DFT results

With r²SCAN+rVV10 on rev-vdW-DF2 geometries, we obtain for an ordered monolayer of the thiol C11H24OS (R-SH → RS* + ½ H2, R = 11-hydroxyundecyl) on bare Pt(111) (3.75 molecules per nm², 1 per cell) (remark: not checked against measurements) a reaction energy per molecule relative to the uncoated surface and gas-phase molecules (negative = favorable) of -2.74 eV and a substrate work function before coating of 5.83 eV.